DFT results

crystal & symmetry & theory & result \\
\hline
SbXeF$_7$ & P2$_1$/c & r2SCAN+rVV10 & nearest neighbours (Sb–F) 1.87 Å; nearest neighbours (Xe–F) 1.91 Å \\
Hg$_3$(SO$_4$)$_2$(OH)$_2$·H$_2$O & C2/c & r2SCAN+rVV10 & elastic constant (C11) 73.5 GPa; elastic constant (C12) 33.8 GPa; elastic constant (C13) 27.2 GPa; elastic constant (C22) 119 GPa; elastic constant (C23) 48.7 GPa; elastic constant (C33) 66.3 GPa \\